formula; space group; case; theory; specific surface energy [J/m^2]
MgN2Sn; #160; (11-20) surface, film 6.7 angstroms in thickness; MACE-MPA-0 (machine-learned potential); 1.36